{"formula": "HfTiW₂O₈", "sg": "#1", "xc": "PBE", "remark": "doubtful: it includes the strain energy of another functional's geometry", "energy of mixing from HfWO4 and TiWO4 in the Pc structure [meV/atom]": 3.021}